First-principles data

According to PBEsol, Mn2NiAuSb2 (No. 160) has a cell length a of 4.281 Å, a c-axis length of 21.33 Å, a ρ of 8.961 g/cm³, an average nearest-neighbour interatomic distance of 2.550 Å, a shortest bond length from Mn to its first coordination sphere of 2.474 Å and a longest Mn bond length in the first coordination shell of 2.989 Å.

According to PBE+D3(BJ), CdHgPCl (No. 25) (+2.4% biaxial strain in the (010) plane) has a total energy per atom referenced to zero strain of 6.134 meV atom⁻¹ and a half-trace of the in-plane stress tensor (compression negative) of 1.407 GPa.

According to PET-OMAD-S (machine-learned potential), ScGaN2 (Fd-3m) has a volume of 10.3 Å^3/atom.

According to r2SCAN, rocksalt InTe (at 6 GPa) has a mean density of states in a window of roughly ±0.2 eV centred on E_F of 0.409 states/eV per atom.

According to r2SCAN, Sn3Ge5 (No. 6) (at 0.5 GPa) has a volume of 27.0 Å^3/atom.

According to PBEsol, CeOTe (No. 216) has a directionally averaged hole effective mass (harmonic mean) of 1.216 m₀.

At the PBEsol level, an atomically thin sheet of MoReSe4 (+0.5% biaxial strain in its plane) shows a vacuum work function of 4.34 eV.

At the EAM (force field) level, dhcp Al shows a lowest optical phonon frequency at Γ (imaginary shown as negative) of 75.61 cm^-1.

According to r2SCAN, polar orthorhombic ZrO2 (-0.5% biaxial strain in the (001) plane) has a directionally averaged hole effective mass (harmonic mean) of 1.957 m₀, a total energy per atom referenced to zero strain of 0.782 meV atom⁻¹ and a half-trace of the in-plane stress tensor (compression negative) of -2.245 GPa.

At the GW (G₀W₀@PBEsol) level, TiSiO4 (No. 65) shows a calculated direct gap E_g,dir of 2.893 eV.

According to r2SCAN, CdSnSi2O6 (No. 15) (+2.4% biaxial strain in the (001) plane) has a total energy per atom referenced to zero strain of 7.171 meV atom⁻¹ and a half-trace of the in-plane stress tensor (compression negative) of 3.776 GPa.

At the PBE level, YHfRu2 (No. 123) (-3.6% biaxial strain in the (001) plane) shows an ε_zz (z normal to the (001) plane) of 2.919 %.

At the MACE-MPA-0 (machine-learned potential) level, GaSc2N3 (Immm) shows a volume of 10.9 Å^3/atom.

According to PBEsol, orthorhombic NiGe has a mean density of states in a window of roughly ±0.2 eV centred on E_F of 0.269 states/eV per atom.

According to BLYP, WO3 (No. 221) (-0.75% biaxial strain in the (001) plane) has a total energy per atom referenced to zero strain of 3.143 meV atom⁻¹ and a half-trace of the in-plane stress tensor (compression negative) of -4.740 GPa.

At the PET-MAD-S 1.6 (machine-learned potential) level, Al3B5Ge (Amm2) shows a formation energy of 0.26 eV atom⁻¹.

According to LDA (VWN), alpha-HgI2 (No. 137) (+2.4% biaxial strain in the (001) plane) has a calculated E_g of 0.80 eV. As measured, unstrained HgI2 (tetragonal, P42/nmc) has a band gap of 2.13 eV (300 K, direct).

At the LDA level, an atomically thin sheet of PtTe2 shows an ionization potential of 4.93 eV.

At the PBEsol level, V2WMo (No. 225) shows a mean density of states in a window of roughly ±0.2 eV centred on E_F of 0.686 states/eV per atom, an average electron speed at the Fermi level of 6.372 10⁵ m/s, a VRH shear modulus G of 71.12 GPa, an aggregate Young's modulus Y (VRH) of 195.2 GPa, a c11 of 410.4 GPa and a c12 of 176.5 GPa.

According to r²SCAN+D3(BJ), LiAsI4 (C2/m) has a directionally averaged hole effective mass (harmonic mean) of 0.889 m₀, a VRH shear modulus G of 9.82 GPa, an aggregate Young's modulus Y (VRH) of 24.51 GPa and a VRH Poisson's ratio of 0.249.

At the PBE+D3(BJ) level, Cu2BiSbO4 (No. 11) shows an electron effective mass m* of 0.85 m₀.

At the LDA level, C40 TaSi2 (P6422) shows a mean density of states in a window of roughly ±0.2 eV centred on E_F of 0.341 states/eV per atom.

At the r2SCAN level, NiW2 (No. 225) shows a formation energy of 0.87 eV atom⁻¹.

At the PBEsol level, Li3Pb (No. 225) shows a c44 of 33.80 GPa and a VRH Poisson's ratio of 0.234.